Computed values

Sn(NMe2)4 adsorbed on bare rutile TiO2(110), coverage 0.87 per nm², reacted: split into SnC6H18N3 (on O and Ti) and C2H6N (on Ti), 1 Sn-N bond opened by r2SCAN+rVV10 (remark: not checked against measurements; depends on the slab's thickness; other products may be lower) → reactive adsorption energy from the gas (negative if exothermic) -3.23 eV